formula	symmetry	case	theory	result
L10-ordered GaMn(101) surface	-	-	the study of adsorption in BEEF-vdW (on RPBE's structures)	BEEF-vdW ensemble spread in ΔE_ads(COOH) 0.22 eV; spread of the binding energy difference between adsorbed COOH and HCOO across the BEEF-vdW ensemble 0.22 eV; BEEF-vdW ensemble spread in ΔE_ads(HCOO) 0.27 eV
GeSb4Se7	P-3m1	-	HSE06 hybrid DFT	calculated band gap 0.39 eV
GaIr3Pu2	R-3m, #166	-	r2SCAN meta-GGA	majority-minus-minority spin polarisation of the current -13 %; smallest principal value of the plasma frequency tensor 2.94 eV; intraband plasma frequency maximised over crystal directions 3.37 eV; ρλ 14.4 10⁻¹⁶ Ω m²; best-axis ρλ product 11.7 10⁻¹⁶ Ω m²; (ρλ)_max (worst axis) 16.3 10⁻¹⁶ Ω m²
zinc silicate phase IV	-	N_O	the study of a defect (r2SCAN, against HSE06's band edges)	E_f(defect) at EF = (EV + EC)/2 for the most favorable chemical potentials 2.25 eV
ZnSrSe2	P-4m2, #115	-	r2SCAN+rVV10	hole polaron level depth (ε_pol − E_VBM) 1.21 eV; self-trapping energy for holes 0.37 eV
RhNi2Hf(111) surface	P4/mmm, #123	-	learned potential, on a structure that it relaxed and DFT didn't	E_ads(N) from an ML potential on its own relaxed geometry without DFT relaxation -0.36 eV; E_ads(O) from an ML potential on its own relaxed geometry without DFT relaxation -0.91 eV; nitrogen adsorption energy minus oxygen adsorption energy from a machine-learning force field (MLFF), on an MLFF-optimised structure not optimised by DFT 0.548 eV
Ga3RhY3	C2/m, #12	-	r2SCAN meta-GGA	atomic volume 21.9 Å³ per atom
InSb3Se6	P21/m, #11	-	HSE06+D3	formation enthalpy -0.36 eV atom⁻¹